First-principles data

| formula | space group | theory | result |
|---|---|---|---|
| Cs2TeN2 | R-3m, rhombohedral | PET-MAD-S 1.6+D3(BJ) (machine-learned potential) | elastic constant C44 6.34 GPa; ν_VRH 0.246; longitudinal wave speed c_L in a polycrystal 2.410 km/s; v_t (polycrystal) 1.398 km/s; θ_D from elastic constants 140.6 K |
| TiAg2 | P6/mmm | EAM (force field) | elastic constant C44 16.20 GPa; ν_VRH 0.376; longitudinal wave speed c_L in a polycrystal 4.388 km/s; v_t (polycrystal) 1.957 km/s; θ_D from elastic constants 251.9 K |
| CuPdMg4 | I422, tetragonal | PET-OMat-S (machine-learned potential) | elastic constant C44 27.54 GPa; ν_VRH 0.325 |
| OsNaRbO4 | I-4, tetragonal | MACE-MPA-0 (machine-learned potential) | elastic constant C44 4.32 GPa; ν_VRH 0.359; longitudinal wave speed c_L in a polycrystal 3.000 km/s; v_t (polycrystal) 1.406 km/s; θ_D from elastic constants 167.8 K |
| RuNbTa | I4mm, tetragonal | PET-MAD-S 1.6 (machine-learned potential) | elastic constant C44 106.7 GPa; ν_VRH 0.296 |
| Cu2InBa | R3m, rhombohedral | HSE06 | elastic constant C44 -1.42 GPa |
| GaCdRhIr | F-43m, cubic | PBEsol | elastic constant C44 71.91 GPa; ν_VRH 0.360; longitudinal wave speed c_L in a polycrystal 4.641 km/s; v_t (polycrystal) 2.171 km/s; θ_D from elastic constants 296.5 K |
| SnTi2Zr2Sb | I4mm, tetragonal | PET-OMAD-S (machine-learned potential) | elastic constant C44 43.74 GPa; ν_VRH 0.344; longitudinal wave speed c_L in a polycrystal 4.729 km/s; v_t (polycrystal) 2.304 km/s; θ_D from elastic constants 283.2 K |